First-principles data

amorphous In-Zn-O with In:Zn = 1:5, O atom (bonded to 2 In and 3 Zn; 3.96 Å from the defect) at an O vacancy (charge +2; the missing O was bonded to 2 In and 2 Zn; nearest metals In at 2.4 Å, In at 2.5 Å, Zn at 2.6 Å, Zn at 2.6 Å and Zn at 3.4 Å) by LAK on r²SCAN geometries (remark: such values missed their lab check; a learned potential made the glass) -> ¹⁷O QCC (C_Q) -1.00 MHz
elemental silicon (Si), C in an interstitial position neighboring a substitutional Ge dopant, net spin 0 μB at charge 0 and 1 μB at charge -1 by DD-r²SCAN -> mass-weighted structural difference ΔQ = (Σ m_i ΔR_i²)^½ between charge states 0 and -1 1.80 amu^½ Å, largest atomic displacement between the 0 and -1 charge states 0.31 Å
amorphous 10:1:1 indium-gallium-zinc oxide, In atom (bonded to 5 O; 3.84 Å from the defect) at an O vacancy holding two H (charge +2; as one H on metal and a hydroxyl; the missing O was bonded to 2 In and 1 Ga; nearest metals Ga at 1.8 Å, In at 2.0 Å, In at 2.3 Å, In at 3.2 Å and In at 3.5 Å) by LAK on r²SCAN geometries (remark: such values missed their lab check, which had only other elements; a learned potential made the glass) -> ¹¹⁵In quadrupolar coupling constant C_Q 221 MHz
an extra Ag atom in amorphous InGaZnO4, charge +2, mean over cells' lowest sites by r²SCAN (remark: this method missed its lab check; a learned potential made the glass) -> NN distance around Ag 2.10 Å
B1 lead monosulfide, Ir dopant on a Pb site, with the pure elements as reservoirs by r²SCAN+rVV10 with HSE06 band edges (remark: not checked against measurements) -> defect formation energy at mid-gap 2.40 eV, equilibrium charge state for a mid-gap Fermi level 1 e
clean rhodium (111) surface, ordered monolayer of the amine C12H27N (R-NH2 → RNH2*, R = dodecyl), 4.02 molecules per nm², 1 per cell by rev-vdW-DF2 (remark: this kind of calculation missed its lab check; such tilts were far too large) -> chain tilt angle from the surface normal 47 deg
bare (010)-oriented β-Ga2O3 surface, surface Ga atom (bonded to 3 O, and to Cl of the adsorbate; 0.2 Å below the adsorbate-free surface's top heavy atom) beside reacted AlMe2Cl (split into CH3AlCl (on Ga and O) and CH3 (on Ga)), coverage 0.73 per nm² by r²SCAN ΔSCF on r²SCAN+rVV10 geometries (remark: its lab check passed, but had no case like this; the surface is metastable, as it has a lower form; other products may be lower) -> gallium 2p3/2 core-electron binding energy shift (ΔCEBE) from the same level in the substrate 0.14 eV, Ga 2p3/2 initial-state shift vs. the substrate line 0.22 eV, Ga 2p3/2 core-level shift from the substrate line (final-state part only) -0.08 eV
an O vacancy with added 2 F near the interface of HfO2 on Ge(001), 0.4 Å into the amorphous HfO2 from interface 1, the upper (001) face of Ge against HfO2 by r²SCAN (remark: one site in one model; includes a wider rearrangement of the stack; not checked against measurements) -> binding energy (positive if bound) relative to 2 separate atoms of interstitial F 3.4 Å into the amorphous HfO2 (Fermi level at the VBM of Ge) 4.10 eV, binding energy (positive if bound) relative to 2 separate atoms of interstitial F 3.4 Å into the amorphous HfO2 (Fermi level at mid-gap of Ge) 3.83 eV, binding energy (positive if bound) relative to 2 separate atoms of interstitial F 3.4 Å into the amorphous HfO2 (Fermi level at the CBM of Ge) 3.57 eV
amorphous LaAlO3, reaction Al-O + H2 → Al-H + H-O of one molecule with one Al-O bond, at one 1.81 Å bond picked as typical, with the attacked Al bonded to 5 O, and the leaving O to 2 Al and 1 La at angles of 114° and 125° to the bond by r²SCAN on r²SCAN+rVV10 geometries (remark: barely checked against measurements; a learned potential made the glass; other bonds change too; probably about 0.2 eV too low, to judge by coupled cluster on molecules; the search is unsure in glasses with a metal; includes the molecule's move from another atom, where it may react more easily; the attacked bond doesn't fully break) -> barrier height from the molecule's lowest-energy configuration adjacent to the bond 1.54 eV
one C atom interacting with a free-standing 1H-WSe2 monolayer containing one V_Se on its top face by RPBE-D3(0) on r²SCAN+rVV10 geometries (remark: barely checked against measurements) -> E_ads at the preferred site (vs. isolated atom, > 0 if bound) 7.31 eV
near-interface carbon interstitial in SiO2/4H-SiC(1-100), 1.2 Å into the amorphous SiO2 from interface 2, bonded to 1 C + 3 Si at charge +2, bonded to 4 Si at charge -2 by r²SCAN (remark: one site in one model; shallow levels aren't counted; includes a wider rearrangement of the stack; the defect moves or rebonds away from this site) -> favored charge state with the Fermi energy at the 4H-SiC VBM 1 e, equilibrium charge state at E_F = E_C in 4H-SiC -1 e
amorphous Ni54Al36O10, melt-quenched by LDA on PBEsol geometries (remark: its elements have begun to separate, so it may depend on the cell's size; a learned potential made the glass) -> Fermi-level density of states 0.56 states/(eV atom)
Si46N32C26H28 model of a-SiCN:H at 21 at% H, reaction Si-H + HCl → Si-Cl + H2 of one molecule with one Si-H bond, at one 1.49 Å bond picked for a low transition state, with the attacked Si bonded to 1 H and 3 C, and the leaving H to 1 Si, at the transition state by r²SCAN+rVV10 (remark: the glass is a bond-switching model) -> Bader atomic charge Q of the attacked silicon centre 2.68 e, AIM charge on the departing hydrogen atom -0.32 e, Bader charge of the chlorine from the molecule -0.68 e, Bader charge on the transferred H atom 0.20 e
amorphous HfSiO4, reaction Si-O + NH3 → Si-NH2 + H-O of one molecule with one Si-O bond, at one 1.59 Å bond picked as typical, with the attacked Si bonded to 4 O, and the leaving O to 1 Si and 1 Hf at an angle of 157° to the bond by PBE0-D3(BJ) on r²SCAN+rVV10 geometries (remark: a learned potential made the glass; the attacked bond doesn't fully break) -> calculated supercell band gap at Γ in the product state 6.57 eV
amorphous In-Ga-O with In:Ga = 1:1, O atom (bonded to 1 In and 2 Ga; 3.45 Å from the defect) at an O vacancy holding two H (charge 0; as two H on metals; the missing O was bonded to 2 In and 2 Ga; nearest metals Ga at 2.2 Å, Ga at 2.2 Å, In at 2.3 Å, In at 2.8 Å and In at 3.4 Å) by HSE06 on r²SCAN geometries (remark: such values missed their lab check; a learned potential made the glass) -> ¹⁷O QCC (C_Q) 5.60 MHz
Al2O3/In0.5Ga0.5As(110), As atom (bonded to 1 F at 1.89 Å, 1 Ga at 2.41 Å and 1 In at 2.65 Å; bonded to the added F; 0.7 Å into the In0.5Ga0.5As from the interface) at an As dangling bond (backed by two Ga and one In) with added F (charge 0; 0.9 Å into the In0.5Ga0.5As from the interface) in a stack by HSE06 ΔSCF (remark: atoms' shifts narrowly missed their lab check; one small model of the interface; the alloy is an ordered stand-in) -> As 3d chemical shift relative to the same atom in the absence of the defect 0.79 eV